SrZnTeO5 (C2/c), (001) surface plane, top layer half a layer of SrZnO, then 2 O, from the bulk band edges by HSE06 => CBM depth below vacuum 3.1 eV
Cu2SiS3 (Cmc21), (110) surface plane, top layer CuSiS2, then Cu2S2, from the bulk band edges by HSE06 => CBM depth below vacuum 3.6 eV
AgBiCr4O14 (I4), (100) surface plane, top layer O, then O, half a layer of O and Cr, from the bulk band edges by HSE06 => CBM depth below vacuum 6.0 eV
Sr(SCN)2 (C2/c), (001) surface plane, top layer N, then C, from the bulk band edges by r²SCAN => CBM depth below vacuum 2.9 eV
BaSr2TiO5 (Immm), (100) surface plane, top layer BaSr2TiO5, then BaSr2TiO5, from the bulk band edges by HSE06 => CBM depth below vacuum 0.3 eV
hexagonal InGaO3, (0001) surface plane, top layer half a layer of GaO, then O, from the bulk band edges by r²SCAN => CBM depth below vacuum 5.0 eV
Li3SrMnN3 (R-3), (10-11) surface plane, top layer Li, then N, from the bulk band edges by r²SCAN => CBM depth below vacuum 0.6 eV
ZrO2 (P42/nmc), (100) surface plane, top layer half a layer of ZrO2, then ZrO2, from the bulk band edges by HSE06 => CBM depth below vacuum 1.6 eV [experiment: ZrO2 (phase not stated): electron affinity 2.5 eV]
Ba2PtO3 (Immm), (101) surface plane, top layer Ba, then O, from the bulk band edges by r²SCAN (remark: The ionisation energy lies outside the usual range, so it may be wrong) => CBM depth below vacuum 1.4 eV
anti-Ruddlesden-Popper Ca4Sb2O (I4/mmm), (101) surface plane, top layer CaO, then Ca, from the bulk band edges by r²SCAN+rVV10 => CBM depth below vacuum 1.3 eV
Dy2ZrS5 (Pnma), (001) surface plane, top layer S, then 3 S, from the bulk band edges by r²SCAN (remark: 4f levels left out) => CBM depth below vacuum 4.7 eV
M-Nb2O5, (110) surface plane, top layer 4 O, then 3 O, from the bulk band edges by HSE06 => CBM depth below vacuum 4.2 eV [experiment: Nb2O5 (phase not stated): electron affinity 4.25 eV]